monoclinic SrMnAs$_{2}$ (P2$_{1}$/m) | r²SCAN | net magnetic moment: 0.0 μB/atom
Cu1 Fe2 S4 Tl1 (Fmm2, #42) | r2SCAN+rVV10 | net magnetic moment: 0.0 μB/atom
rhombohedral LaSeI (R$\bar{3}$m) | GGA-PBE | net magnetic moment: 0.0 μB/atom
As2SeS2 (Cm) | r2SCAN+rVV10 | net magnetic moment: 0.0 μB/atom